Simulation summary

Mg2Rh3Pt (R-3m), at 2.5 gigapascals by CHGNet 0.3.0 (machine-learned potential) -> mean atomic volume 16.6 A^3/atom
CuBiO2 (P63/mmc) by LDA+U -> mean atomic volume 16.5 A^3/atom
PbSiOSe2 (P212121) by DFT-HSE06 -> theoretical density 5.367 g/cm3, avg. NN distance rNN 2.171 angstrom, a 4.827 angstrom, b lattice parameter 8.417 angstrom, c lattice constant 12.46 angstrom, avg. 1NN shell distance (Pb site) 3.091 angstrom
BaPb2Sc4O9 (R-3m) by DFT-PBEsol -> mean atomic volume 13.9 A^3/atom
Ca4N2HBr (R-3m) by rMS-RPBEl -> mean atomic volume 19.2 A^3/atom
Au2InSn2 (P63/mmc) by DFT-PBEsol (remark: doubtful) -> N(E) within ~0.2 eV of EF 0.360 states/eV per atom
TiMoRuIr5 (Pmm2) by PET-OMAD-S (machine-learned potential) -> G_VRH 195.5 GPa, Young's modulus E in the Hill approximation 484.6 GPa, νH 0.239, polycrystalline longitudinal sound velocity 5.662 km/s, polycrystalline shear wave velocity 3.315 km/s, Debye temperature from elastic constants 453.3 K
WMoS4 (Pmmn) by rev-vdW-DF2 -> energy measured from that of the P-6m2 ordering with an unlike-pair fraction of 0% -2.250 meV/atom
Pt4Ag3Sn (I4/mmm) by DFT-r2SCAN -> reflectance R at λ = 589 nm 58.02 %, optical constant n at 589 nm 2.407, optical extinction coefficient at a wavelength of 589 nm 3.365, optical extinction coefficient at a wavelength of 193 nm 1.674
MgPbSe2 (I-42d) by SCAN (remark: doubtful: it includes the strain energy of another functional's geometry) -> enthalpy of formation -0.87 eV atom⁻¹
Cs2KAsF6 (Fm-3m) by N12-SX -> mean atomic volume 19.9 A^3/atom
Mo2ReSnS8 (Pmm2), Pmm2 order with 57% unlike pairs by DFT (LDA) -> N(E) within ~0.4 eV of EF 0.381 states/eV per atom
Al5BP6 (C2/m) by SevenNet-0 (machine-learned potential) -> enthalpy of formation -0.21 eV atom⁻¹
KCNS (Pbcm), +3% uniaxial deformation along [100], cell otherwise fixed by DFT-PBEsol -> avg. NN distance rNN 1.737 angstrom, shortest N nearest-neighbour distance 1.193 angstrom, maximum first-shell bond length around nitrogen 1.193 angstrom
Pt8Li (I4/mmm) by rMGGAC -> N(E) within ~0.2 eV of EF 0.826 states/eV per atom
MgHg2S3 (Cc), +1.2% uniaxial strain along [010] by DFT-HSE06 -> maximum first-shell bond length around sulfur 2.571 angstrom, average lateral strain -0.418 %
güggenite (MgCu2O3), sheared by +4.5% between the [001] and [010] axes by DFT (LDA) -> N(E) within ~0.4 eV of EF 0.390 states/eV per atom, elastic strain energy 2.681 meV/atom, shear stress component 1.993 GPa
KAuSe (Cmcm) by DFT-PBEsol -> calculated smallest valence-to-conduction band gap at the same k-point 2.028 eV
GaAl3BN5 (R3m), lattice parameters set to InAl3BN5 values by DFT-PBEsol -> me* 0.41 m_0
C2H5N7O4 (P21/c), at 1.5 gigapascals by DD-PBE0 -> calculated smallest valence-to-conduction band gap at the same k-point 4.548 eV
Hf2N2Se (P63/mmc) by DD-PBE0 -> calculated smallest valence-to-conduction band gap at the same k-point 2.516 eV
CaAg2 (P6/mmm) by PBEsol+D3(BJ) (remark: doubtful: it relaxed to a cell whose proportions differ from the given one's by over 8%; without LO-TO splitting) -> highest Γ-point phonon frequency 176 cm⁻¹
Nb7Ni (I4/mmm) by DFT-PBEsol -> mean atomic volume 16.7 A^3/atom
CrTi3C2N2 (P-6m2) by DFT-r2SCAN -> reflectance R at λ = 589 nm 42.14 %, optical constant n at 589 nm 3.396, optical extinction coefficient at a wavelength of 589 nm 2.037, optical constant n at 193 nm 2.077, optical extinction coefficient at a wavelength of 193 nm 2.023
TaWCo4Al2 (P4/mmm) by DFT-HSE06 -> net spin moment 0.62 μ_B/atom
Pt2Al3 (P63/mmc), at 3 GPa by DFT (LDA) -> N(E) within ~0.2 eV of EF 0.401 states/eV per atom
AuGaOS (P21/c) by MACE-MPA-0+D3(BJ) (machine-learned potential) -> enthalpy of formation -0.94 eV atom⁻¹
Y9Al3SO2 (P-3m1) by HISS -> N(E) within ~0.4 eV of EF 0.573 states/eV per atom
AuAg2 (Immm) by DFT-PBEsol -> N(E) within ~0.2 eV of EF 0.258 states/eV per atom, mean Fermi velocity ⟨vF⟩ 11.90 10⁵ m/s, G_VRH 35.37 GPa, Young's modulus E in the Hill approximation 97.72 GPa, νH 0.381, polycrystalline longitudinal sound velocity 3.673 km/s
Mo5Ni2 (C2/m) by DFT-r2SCAN -> mean Ni-site bond distance (CN = 12) 2.672 angstrom
Cd6Se5Te (P-3m1) by PET-OMAD-S (machine-learned potential) -> mean atomic volume 23.1 A^3/atom
ordered Rb2Te0.5S0.5Se2 (Cm), (100)-plane biaxial strain: +2.4% by DFT-HSE06 -> calculated smallest valence-to-conduction band gap at the same k-point 1.774 eV